First-principles data

wurtzite AlN, H–Mg defect pair (H_i–Mg_Al), total magnetization (μB): 1 for q = +1, 0 for q = 0 / DFT-HSE06 (remark: such barriers missed their lab check, and real ones can be far lower) / classical hole-capture energy barrier from the crossing of the configuration-coordinate curves, initial charge 0 0.10 eV